{"formula": "cesium tetrafluoroaurate (CsAuF4)", "sg": "Immm, No. 71", "xc": "r²SCAN", "gap slope with pressure [meV/GPa]": -118, "computed gap slope with log volume [eV]": 2.37, "computed least direct gap slope with log volume [eV]": 1.88, "hydrostatic bulk modulus [GPa]": 20.1}
{"formula": "Cu2MnF8", "sg": "I-42m, No. 121", "xc": "r2SCAN+U", "gap slope with pressure [meV/GPa]": -17.6, "computed gap slope with log volume [eV]": 2.13, "computed least direct gap slope with log volume [eV]": 2.14, "log moment slope with log volume": 0.46, "hydrostatic bulk modulus [GPa]": 121}
{"formula": "Rb4CuSi2O7", "sg": "P-1", "xc": "r²SCAN", "gap slope with pressure [meV/GPa]": 3.6, "computed gap slope with log volume [eV]": -0.13, "computed least direct gap slope with log volume [eV]": -0.26, "log moment slope with log volume": 0.05, "hydrostatic bulk modulus [GPa]": 35.9}
{"formula": "Eu2BN2Br", "sg": "R-3m, No. 166", "xc": "r²SCAN", "gap slope with pressure [meV/GPa]": -1.4, "computed gap slope with log volume [eV]": 0.07, "computed least direct gap slope with log volume [eV]": 0.09, "log moment slope with log volume": 0.01, "hydrostatic bulk modulus [GPa]": 51.6}
{"formula": "C6H11ClNO2Rh", "sg": "P-1, No. 2", "xc": "r2SCAN+rVV10", "gap slope with pressure [meV/GPa]": -98.1, "computed gap slope with log volume [eV]": 0.98, "computed least direct gap slope with log volume [eV]": 0.93, "hydrostatic bulk modulus [GPa]": 10.0}
{"formula": "BaPtGeO6", "sg": "P312, No. 149", "xc": "r²SCAN", "gap slope with pressure [meV/GPa]": 18.6, "computed gap slope with log volume [eV]": -1.77, "computed least direct gap slope with log volume [eV]": -1.77, "log moment slope with log volume": 0.22, "hydrostatic bulk modulus [GPa]": 95.2}
{"formula": "CaV3O8", "sg": "C2/m, No. 12", "xc": "r2SCAN+U", "gap slope with pressure [meV/GPa]": -15.8, "computed gap slope with log volume [eV]": 0.97, "computed least direct gap slope with log volume [eV]": 0.23, "log moment slope with log volume": 0.16, "hydrostatic bulk modulus [GPa]": 61.3}
{"formula": "HgZnSe2", "sg": "Pmn21, No. 31", "xc": "r2SCAN+rVV10", "gap slope with pressure [meV/GPa]": 37.6, "computed gap slope with log volume [eV]": -2.21, "computed least direct gap slope with log volume [eV]": -2.21, "hydrostatic bulk modulus [GPa]": 58.9}
{"formula": "C6H14O6", "sg": "P21", "xc": "r2SCAN+rVV10", "gap slope with pressure [meV/GPa]": 119, "computed gap slope with log volume [eV]": -2.68, "computed least direct gap slope with log volume [eV]": -3.60, "hydrostatic bulk modulus [GPa]": 22.5}
{"formula": "AuRhO2", "sg": "P63/mmc", "xc": "r²SCAN", "gap slope with pressure [meV/GPa]": 1.9, "computed gap slope with log volume [eV]": -0.34, "computed least direct gap slope with log volume [eV]": -0.79, "hydrostatic bulk modulus [GPa]": 182}
{"formula": "Y3MnAlS7", "sg": "P63", "xc": "r²SCAN", "gap slope with pressure [meV/GPa]": -28.6, "computed gap slope with log volume [eV]": 1.80, "computed least direct gap slope with log volume [eV]": 1.66, "log moment slope with log volume": 0.15, "hydrostatic bulk modulus [GPa]": 62.8}
{"formula": "Cu2ZnSiSe3S", "sg": "Cm, No. 8", "xc": "r²SCAN", "gap slope with pressure [meV/GPa]": 59.2, "computed gap slope with log volume [eV]": -4.47, "computed least direct gap slope with log volume [eV]": -4.47, "hydrostatic bulk modulus [GPa]": 75.6}
{"formula": "olivine-type NaEuGeO4", "xc": "r²SCAN", "gap slope with pressure [meV/GPa]": 11.2, "computed gap slope with log volume [eV]": -0.99, "computed least direct gap slope with log volume [eV]": -0.91, "log moment slope with log volume": 0.09, "hydrostatic bulk modulus [GPa]": 88.6}
{"formula": "MgIrTaO6", "sg": "P42nm, No. 102", "xc": "r²SCAN", "gap slope with pressure [meV/GPa]": 3.6, "computed gap slope with log volume [eV]": -0.73, "computed least direct gap slope with log volume [eV]": -0.68, "log moment slope with log volume": 0.15, "hydrostatic bulk modulus [GPa]": 201}
{"formula": "tetragonal sodium tetrahydroborate", "sg": "P42/nmc, No. 137", "xc": "r²SCAN", "gap slope with pressure [meV/GPa]": -26.1, "computed gap slope with log volume [eV]": 0.58, "computed least direct gap slope with log volume [eV]": 0.55, "hydrostatic bulk modulus [GPa]": 22.2, "measured": "bulk modulus = 22.2 GPa (tetragonal)"}
{"formula": "BaAl2P2", "sg": "P21/m, No. 11", "xc": "r²SCAN", "gap slope with pressure [meV/GPa]": -23.1, "computed gap slope with log volume [eV]": 1.24, "computed least direct gap slope with log volume [eV]": 1.25, "hydrostatic bulk modulus [GPa]": 53.6}